Calculated properties

When tetragonal Al5ScY4 (P4/mmm) is calculated with PBEsol, the bulk modulus is 69 GPa.
We ran PBEsol on rhombohedral InLuTe2 (R3m) and found that its shear modulus (Hill average) is 20.33 GPa, its Young's modulus (Hill average) is 50.73 GPa, its elastic constant C11 is 53.14 GPa, its elastic constant C12 is 17.96 GPa, its elastic constant C13 is 23.09 GPa and its elastic constant C33 is 71.62 GPa.
When trigonal Zn6HgCdTe8 (P3m1) is calculated with PET-MAD-S 1.6 (machine-learned potential), the energy of formation is -0.53 eV/atom.
We ran r2SCAN+rVV10 on trigonal PtSn2Te6 (P-3m1) (remark: doubtful) and found that its density of states within about 0.2 eV of the Fermi level is 0.304 states/eV per atom.
We ran AM05 on tetragonal NiHfSi (P4/nmm) and found that its density of states within about 0.2 eV of the Fermi level is 0.503 states/eV per atom.
We ran PBEsol on wolframite-type zinc tungstate (+1% strain applied along the [010] axis) and found that its lowest optical phonon at the zone centre (negative if imaginary) is 85.79 cm⁻¹.
We ran r²SCAN on rhombohedral Mo2NbTaC3 (R3m) and found that its density of states within about 0.2 eV of the Fermi level is 0.453 states/eV per atom.
When orthorhombic boron nitride (BN) (Fmm2) (+1.8% shear, axes [001] and [010]) is calculated with r2SCAN+rVV10, the mean distance to the nearest neighbour is 1.443 Å, the shortest distance from B to its first shell of neighbours is 1.443 Å and the longest distance from B to its first shell of neighbours is 1.444 Å.